First-principles data

Crystal  System  Method  Remark  d_Si-H [Å]  Shortest Si–Si bond [Å]  Longest Si–Si bond length [Å]  Si–C(ads) bond length [Å]
dimerized Si(100) (2×1) fully covered by OH/H pairs, one per dimer, with the OH groups in line along one side of the row  surface Si atom (bonded to H and 2 Si, and to C of the adsorbate; 1.4 Å below the adsorbate-free surface's top heavy atom) beside reacted butanal (inserted into a surface Si-Si bond), at a coverage of 0.85/nm²  r2SCAN+rVV10  other products may be lower  1.50  2.34  2.36  1.92